We ran r²SCAN on Zr₂IrCu [Pmc2₁, No. 26] and found that its modulus of elasticity in shear is 45.6 GPa, its Young's modulus E is 125 GPa, its lateral contraction ratio ν is 0.37, its crystallographic density Dx is 10 g cm⁻³, its bulk modulus B is 152 GPa and its universal anisotropy is 1.1.
When BaSr₃Ca₄ [Pmn2₁, No. 31] is calculated with r²SCAN, the modulus of elasticity in shear is 5.9 GPa, the Young's modulus E is 15.4 GPa, the lateral contraction ratio ν is 0.31, the crystallographic density Dx is 2.29 g cm⁻³, the bulk modulus B is 13.4 GPa and the universal anisotropy is 1.0.
We ran r²SCAN on LaY₂N₃ [C2/m, No. 12] and found that its modulus of elasticity in shear is 100 GPa, its Young's modulus E is 247 GPa, its lateral contraction ratio ν is 0.23, its crystallographic density Dx is 6.22 g cm⁻³, its bulk modulus B is 153 GPa and its universal anisotropy is 0.01.
We ran r²SCAN on CaY2HfP4 [P2/m] and found that its modulus of elasticity in shear is 63.8 GPa, its Young's modulus E is 155 GPa, its lateral contraction ratio ν is 0.22, its crystallographic density Dx is 4.97 g cm⁻³, its bulk modulus B is 91.1 GPa and its universal anisotropy is 0.44.
When C₁₆H₂₂Ce₂O₁₄P₄ [P1̄, No. 2] is calculated with r2SCAN+rVV10, the modulus of elasticity in shear is 14.1 GPa, the Young's modulus E is 37.1 GPa, the lateral contraction ratio ν is 0.31, the crystallographic density Dx is 2.43 g cm⁻³, the bulk modulus B is 30.4 GPa and the universal anisotropy is 1.3.
We ran r²SCAN on barium ethanedioate [P1̄, No. 2] and found that its modulus of elasticity in shear is 16.4 GPa, its Young's modulus E is 43.7 GPa, its lateral contraction ratio ν is 0.33, its crystallographic density Dx is 3.92 g cm⁻³, its bulk modulus B is 31.8 GPa and its universal anisotropy is 4.1.
We ran r²SCAN on Ti₅Ir₆Cu [Immm, No. 71] and found that its modulus of elasticity in shear is 97.0 GPa, its Young's modulus E is 257 GPa, its lateral contraction ratio ν is 0.32, its crystallographic density Dx is 13.8 g cm⁻³, its bulk modulus B is 241 GPa and its universal anisotropy is 0.27.
We ran r²SCAN on Y₂Rh₃Zn [R3̄m, No. 166] and found that its modulus of elasticity in shear is 45.9 GPa, its Young's modulus E is 124 GPa, its lateral contraction ratio ν is 0.35, its crystallographic density Dx is 8.68 g cm⁻³, its bulk modulus B is 139 GPa and its universal anisotropy is 1.1.
When RhIrAl₂ [P4/mmm, No. 123] is calculated with r²SCAN, the modulus of elasticity in shear is 120 GPa, the Young's modulus E is 308 GPa, the lateral contraction ratio ν is 0.28, the crystallographic density Dx is 10.9 g cm⁻³, the bulk modulus B is 234 GPa and the universal anisotropy is 0.08.
We ran r²SCAN on La₄Ga₂Si₅ [P2/m, No. 10] and found that its modulus of elasticity in shear is 51.5 GPa, its Young's modulus E is 126 GPa, its lateral contraction ratio ν is 0.22, its crystallographic density Dx is 5.37 g cm⁻³, its bulk modulus B is 73.7 GPa and its universal anisotropy is 0.34.
When ScZr3 [P63/mmc] is calculated with r²SCAN, the modulus of elasticity in shear is 46.6 GPa, the Young's modulus E is 118 GPa, the lateral contraction ratio ν is 0.27, the crystallographic density Dx is 5.61 g cm⁻³, the bulk modulus B is 85.2 GPa and the universal anisotropy is 0.11.
When NaCl-type strontia is calculated with r²SCAN, the modulus of elasticity in shear is 59.9 GPa, the Young's modulus E is 148 GPa, the lateral contraction ratio ν is 0.24, the crystallographic density Dx is 5.01 g cm⁻³, the bulk modulus B is 93.8 GPa and the universal anisotropy is 0.04. In experiments on it, the shear modulus is 58.7 GPa, the Young's modulus is 142.3 GPa (300 K, Hill average of single-crystal elastic constants), the Poisson's ratio is 0.21 (cubic, polycrystal, 293 K), the density is 5.009 g/cm³ (298 K) and the bulk modulus is 91.2 GPa (adiabatic).
We ran r²SCAN on MgNiN [P4/mmm, No. 123] and found that its modulus of elasticity in shear is 80.3 GPa, its Young's modulus E is 202 GPa, its lateral contraction ratio ν is 0.26, its crystallographic density Dx is 4.67 g cm⁻³, its bulk modulus B is 125 GPa and its universal anisotropy is 1.7.
When Hf₆Al₂N [Fm3̄m, No. 225] is calculated with r²SCAN, the modulus of elasticity in shear is 49.3 GPa, the Young's modulus E is 132 GPa, the lateral contraction ratio ν is 0.34, the crystallographic density Dx is 11.3 g cm⁻³, the bulk modulus B is 138 GPa and the universal anisotropy is 2.2.
When Sr₂Pt₄Ga₃Sb [P4̄m2, No. 115] is calculated with r²SCAN, the modulus of elasticity in shear is 20.7 GPa, the Young's modulus E is 58.2 GPa, the lateral contraction ratio ν is 0.41, the crystallographic density Dx is 10.4 g cm⁻³, the bulk modulus B is 104 GPa and the universal anisotropy is 4.3.
We ran r²SCAN on KMgIrH₆ [P312, No. 149] and found that its modulus of elasticity in shear is 16.6 GPa, its Young's modulus E is 43.0 GPa, its lateral contraction ratio ν is 0.29, its crystallographic density Dx is 3.82 g cm⁻³, its bulk modulus B is 31.7 GPa and its universal anisotropy is 1.9.
When ZrAuZnSn [Pmmm, No. 47] is calculated with r²SCAN, the modulus of elasticity in shear is 51.9 GPa, the Young's modulus E is 136 GPa, the lateral contraction ratio ν is 0.31, the crystallographic density Dx is 10.3 g cm⁻³, the bulk modulus B is 116 GPa and the universal anisotropy is 0.18.
We ran r²SCAN on V₂MoPd [P4/nmm, No. 129] and found that its modulus of elasticity in shear is 50.8 GPa, its Young's modulus E is 141 GPa, its lateral contraction ratio ν is 0.39, its crystallographic density Dx is 8.86 g cm⁻³, its bulk modulus B is 210 GPa and its universal anisotropy is 1.1.
We ran r2SCAN+rVV10 on Sr₂NiCu [P6₃/mmc, No. 194] and found that its modulus of elasticity in shear is 10.9 GPa, its Young's modulus E is 28.9 GPa, its lateral contraction ratio ν is 0.33, its crystallographic density Dx is 4.20 g cm⁻³, its bulk modulus B is 26.2 GPa and its universal anisotropy is 3.1.
When YPd₅As [P4/mmm, No. 123] is calculated with r²SCAN, the modulus of elasticity in shear is 49.1 GPa, the Young's modulus E is 132 GPa, the lateral contraction ratio ν is 0.35, the crystallographic density Dx is 9.77 g cm⁻³, the bulk modulus B is 145 GPa and the universal anisotropy is 0.18.
When Ti5Mn4Pd [P4/mmm] is calculated with r²SCAN, the modulus of elasticity in shear is 71.7 GPa, the Young's modulus E is 181 GPa, the lateral contraction ratio ν is 0.26, the crystallographic density Dx is 6.77 g cm⁻³, the bulk modulus B is 125 GPa and the universal anisotropy is 0.29.
When beta-V₄As₃ is calculated with r²SCAN, the modulus of elasticity in shear is 80.5 GPa, the Young's modulus E is 193 GPa, the lateral contraction ratio ν is 0.20, the crystallographic density Dx is 6.54 g cm⁻³, the bulk modulus B is 103 GPa and the universal anisotropy is 0.51.
When Ba2Cu2Se2S [C2/m] is calculated with r2SCAN+rVV10, the modulus of elasticity in shear is 26.9 GPa, the Young's modulus E is 69.4 GPa, the lateral contraction ratio ν is 0.29, the crystallographic density Dx is 5.85 g cm⁻³, the bulk modulus B is 54.8 GPa and the universal anisotropy is 0.72.
When Sc₂Pt₂In₃Ga [Cm, No. 8] is calculated with r²SCAN, the modulus of elasticity in shear is 40.5 GPa, the Young's modulus E is 108 GPa, the lateral contraction ratio ν is 0.34, the crystallographic density Dx is 9.43 g cm⁻³, the bulk modulus B is 110 GPa and the universal anisotropy is 1.5.
When Sc5Ru4Ir [P4/mmm] is calculated with r²SCAN, the modulus of elasticity in shear is 64.8 GPa, the Young's modulus E is 171 GPa, the lateral contraction ratio ν is 0.32, the crystallographic density Dx is 8.36 g cm⁻³, the bulk modulus B is 157 GPa and the universal anisotropy is 0.34.
We ran r²SCAN on LaMg₄In₁₅ [P4/mmm, No. 123] and found that its modulus of elasticity in shear is 11.3 GPa, its Young's modulus E is 31.3 GPa, its lateral contraction ratio ν is 0.39, its crystallographic density Dx is 6.55 g cm⁻³, its bulk modulus B is 47.0 GPa and its universal anisotropy is 0.27.
We ran r²SCAN on Ba₂ZnIn [Fm3̄m, No. 225] and found that its modulus of elasticity in shear is 14.8 GPa, its Young's modulus E is 36.7 GPa, its lateral contraction ratio ν is 0.24, its crystallographic density Dx is 5.15 g cm⁻³, its bulk modulus B is 23.8 GPa and its universal anisotropy is 0.54.
We ran r²SCAN on BaRu4P12 [Im-3] and found that its modulus of elasticity in shear is 104 GPa, its Young's modulus E is 258 GPa, its lateral contraction ratio ν is 0.24, its crystallographic density Dx is 5.65 g cm⁻³, its bulk modulus B is 164 GPa and its universal anisotropy is 0.03.
We ran r²SCAN on Ca₂Pt₂Al [C2/c, No. 15] and found that its modulus of elasticity in shear is 38.9 GPa, its Young's modulus E is 101 GPa, its lateral contraction ratio ν is 0.30, its crystallographic density Dx is 7.75 g cm⁻³, its bulk modulus B is 82.4 GPa and its universal anisotropy is 0.29.
We ran r²SCAN on Pt9Al2Sn [P4/mmm] and found that its modulus of elasticity in shear is 88.1 GPa, its Young's modulus E is 235 GPa, its lateral contraction ratio ν is 0.33, its crystallographic density Dx is 17.5 g cm⁻³, its bulk modulus B is 237 GPa and its universal anisotropy is 0.08.
When Cu4InAl [F-43m] is calculated with r²SCAN, the modulus of elasticity in shear is 62.4 GPa, the Young's modulus E is 162 GPa, the lateral contraction ratio ν is 0.30, the crystallographic density Dx is 8.01 g cm⁻³, the bulk modulus B is 132 GPa and the universal anisotropy is 0.08.
When Y2AsSe [R-3m] is calculated with r²SCAN, the modulus of elasticity in shear is 52.5 GPa, the Young's modulus E is 129 GPa, the lateral contraction ratio ν is 0.23, the crystallographic density Dx is 5.65 g cm⁻³, the bulk modulus B is 80.9 GPa and the universal anisotropy is 0.80.